Formula & Symmetry & Functional & Formation energy [eV/atom] \\
\hline
Th$_{3}$Y & Pm-3m, No. 221 & DFT (r2SCAN) & 0.1 \\
Sr3Ni4Zn4 & Immm & DFT (r2SCAN) & -0.1 \\